{"formula": "CdTe:Cl (F-43m, N_Cl = 9.0×10²⁰ cm⁻³, 6.25% of Te sites)", "case": "periodically repeated neutral impurity, at the pure host's r2SCAN+rVV10 lattice constants, SOC not included", "xc": "r²SCAN", "remark": "the same calculation in HSE06 missed its lab check; the mass is rough, as the band is strongly mixed; the sampled k-points may miss some valleys", "electron conductivity effective mass [m0]": 0.382, "Drude plasma frequency [eV]": 1.81}